InGaN2 (space group P3m1), at 8 GPa; PBE+D3(BJ) (remark: without LO-TO splitting); highest optical phonon frequency at Γ 683 cm^-1
Sc2V3BiO9 (space group Cmc21); PBE+U; maximum local spin moment 1.850 Bohr magnetons
TiRu3O8 (space group C2/m); DFT-LDA; atomic volume 10.1 Å³/atom
BaCaVO4 (space group I4mm); GGA-PBE; total magnetic moment per atom 0.12 μ_B/atom
MgCd2S3 (space group P63mc); TPSS; theoretical direct band gap 1.838 eV
cubic hafnium oxide (space group Fm-3m); GGA-PBE; mass per unit volume 10.65 g/cc; mean NN distance 2.201 Å; cell parameter a 5.083 Å; shortest Hf–X distance (X any atom) 2.201 Å [measured: density = 10.3 g/cm³ (fluorite, high-temperature phase), a = 5.115 Å (fluorite)]
silver chloride, 2D slab; HSE; theoretical direct band gap 3.271 eV
LuCu2In (space group Fm-3m), at the lattice parameters of LuAu2In; GGA-PBEsol; theoretical energy gap 0.00 eV